First-principles data

LAK on r2SCAN geometries gives a Zn atom (bonded to 4 O; 2.40 Å from the defect) at interstitial H (charge -1; as a hydroxyl; nearest metals Zn at 2.4 Å, Ga at 2.4 Å, Ga at 2.5 Å, In at 2.7 Å and Zn at 2.7 Å) in amorphous InGaZnO4 quenched at 270 K/ps (remark: such values missed their lab check; a learned potential made the glass; the structure isn't a minimum in HSE06; it may ionize in a larger cell; metals trap two of the electrons, and in HSE06 such forms are almost never as stable as charge +1) a zinc-67 quadrupolar coupling C_Q of -15.0 MHz.